At the RPBE//rev-vdW-DF2 level, the reaction CHC(CF3)O* + O* → CC(CF3)O* + OH* on the Rh(100) surface shows an activation energy Ea (reference: reactants adsorbed separately) of 0.86 eV. At the rev-vdW-DF2 level, the Langmuir–Hinshelwood step H2O* + Br* → HBr* + OH* on the (321) surface of Mo precovered with 6.3 Br per nm² (1.11 nm² of surface per periodic cell) (remark: this method missed its lab check on clean surfaces' barriers; the saddle has no imaginary mode on a rigid slab; the saddle is mainly another motion than the bond's breaking) shows an activation energy Ea (reference: reactants adsorbed separately) of 0.87 eV and a reverse barrier referenced to the products adsorbed separately of 0.19 eV. According to optB88-vdW//rev-vdW-DF2, the reaction Ni(Cp)* + H* → Ni* + CpH* on Al-terminated NiAl(100) (remark: the same calculation in rev-vdW-DF2 missed its lab check; the saddle is only one stage's, and another may be higher; DFT didn't follow the whole path) has an activation energy Ea (reference: reactants adsorbed separately) of 1.26 eV. At the r2SCAN+rVV10//rev-vdW-DF2 level, the reaction CH3CH(CH)NC(CH3)NCH(CH2)CH3* + O* → CH3CH(CH)NC(CH3)NCH(CH)CH3* + OH* on Co(0001) (remark: the same calculation in rev-vdW-DF2 missed its lab check; its magnetic state may differ from rev-vdW-DF2's; the barrier may be far too high, as the path may not begin at the reactant's lowest pose) shows an activation energy Ea (reference: reactants adsorbed separately) of 1.18 eV. At the rev-vdW-DF2 level, the reaction Ru(EtCp)(dmpd)* + O* → Ru(dmpd)* + cyclo[C(CH2CH3)(O)CHCHCHCH]* on Ru(10-15) precovered with 5.9 O per nm² (1.69 nm² cell, dmpd: 2,4-dimethylpentadienyl) (remark: this method missed its lab check on clean surfaces' barriers; the layer rearranges into a higher form than its reference, and a lower one may exist; the barrier may be far too high, as the path may not begin at the reactant's lowest pose; the search may have missed a lower arrangement of the layer; the barrier may be too low, as DFT didn't follow the whole path; DFT didn't follow the whole path; the saddle is mainly another motion than the bond's breaking) shows an activation energy Ea (reference: reactants adsorbed separately) of 3.40 eV. At the rev-vdW-DF2 level, the reaction Co(acac)3* + H* → Co(acac)2* + Hacac* on Co/Si-terminated CoSi2(110) (Hacac: acetylacetone (enol), acac: acetylacetonate) (remark: this method missed its lab check; only an estimate, as no saddle converged) shows an activation energy Ea (reference: reactants adsorbed separately) of 1.05 eV. At the rev-vdW-DF2 level, the reaction Ni(dmap)* + H* → Ni* + Hdmap* on Al-terminated Ni2Al3(10-11) (Hdmap: 1-dimethylamino-2-propanol, dmap: 1-dimethylamino-2-propoxide) (remark: this method missed its lab check; the saddle is only one stage's, and another may be higher; DFT didn't follow the whole path) shows an activation energy Ea (reference: reactants adsorbed separately) of 2.17 eV. According to r2SCAN+rVV10//rev-vdW-DF2, the NH2* + O* → NH* + OH* step on the (100) surface of HfN with mixed Hf/N termination (remark: the same calculation in rev-vdW-DF2 missed its lab check) has an activation energy Ea (reference: reactants adsorbed separately) of 0.50 eV. At the RPBE//rev-vdW-DF2 level, the Langmuir–Hinshelwood step Al(CH3)3F* + WF5* → Al(CH3)2F* + W(CH3)F5* on W(110) (remark: a pose with a barely broken bond is lower; a lower path, on which other bonds change too, may exist; the path's real top is probably higher; a lower minimum lies just before the saddle; only an estimate, as no saddle converged; further bonds break past the saddle) shows an activation energy Ea (reference: reactants adsorbed separately) of 1.12 eV. At the rev-vdW-DF2 level, the step Si3H8* + F* -> SiH3SiH2SiH2* + HF* on Si-terminated tetragonal MoSi2(112) at 14.5 F per nm² precoverage (1.24 nm² of surface per periodic cell) (remark: this method missed its lab check on clean surfaces' barriers; the surface itself rearranges; the layer rearranges into a lower form than its reference; the layer has a lower arrangement that the search missed; the barrier may be far too high, as the path may not begin at the reactant's lowest pose; the layer rearranges into a higher form than its reference, and a lower one may exist; may include a further rebuilding of the surface) shows an activation energy Ea (reference: reactants adsorbed separately) of 3.28 eV. According to rev-vdW-DF2, the reaction Ir(acac)(CO)2* + O* → Ir(CH3C(O)CC(CH3)O)(CO)2* + OH* on Ir(111) precovered with 7.4 O per nm² (1.61 nm² cell, acac: acetylacetonate) (remark: this method missed its lab check on clean surfaces' barriers; the barrier may be far too high, as the path may not begin at the reactant's lowest pose) has an activation energy Ea (reference: reactants adsorbed separately) of 2.07 eV. According to r2SCAN+rVV10//rev-vdW-DF2, the reaction Ni(CH2CHCH2)(Cp)* + H* → Ni(CH2CHCH2)* + CpH* on Ni/Si-terminated NiSi(111) precovered with 2.6 H per nm² (1.16 nm² cell) (remark: the same calculation in rev-vdW-DF2 missed its lab check on clean surfaces' barriers; the layer rearranges into a higher form than its reference, and a lower one may exist; DFT didn't follow the whole path) has an activation energy Ea (reference: reactants adsorbed separately) of 0.98 eV.